DFT results

- adsorbate-free W(110) against non-crystalline Si3N4 with 4.3 NH2 and 4.3 NH per square nanometre, initial uptake of tetrakis(dimethylamido)hafnium after the inhibitor N,N-dimethylaniline (100 Pa; a full layer wherever it stays), gas-phase precursor at a pressure of 10 Pa: transition-state theory on optB88-vdW//r2SCAN+rVV10 (no better than guessing on published processes) (remark: r2SCAN+rVV10 missed its lab check on sticking probabilities; first steps on ideal surfaces, not a film's selectivity; one patch of a glass that a learned potential made; the slab has a lower form; this approach missed its lab check on selectivity; uptake on W(110) is rough) log10 of the relative uptake rate on W(110) versus Si3N4 at 150 °C -14.5, log10 of the relative uptake rate on W(110) versus Si3N4 at 250 °C -12.1, log10 of the relative uptake rate on W(110) versus Si3N4 at 350 °C -10.2